At the r2SCAN+rVV10 level, Rb3PS4 (Pnma) shows an rms vibrational amplitude of S in the a direction at 298 K of 0.144 angstrom, an rms displacement u_rms of S along [010] at T = 298 K of 0.163 angstrom and an rms displacement of S along c at 298 K of 0.147 angstrom.
According to r2SCAN+rVV10, germanium diiodide (P63mc) has an rms displacement of Ge along c at 298 K of 0.187 angstrom, a r.m.s. amplitude of thermal vibration of Ge transverse to the c-axis at T = 298 K of 0.149 angstrom, an rms displacement of I along c at 298 K of 0.141 angstrom and a r.m.s. amplitude of thermal vibration of I transverse to the c-axis at T = 298 K of 0.123 angstrom.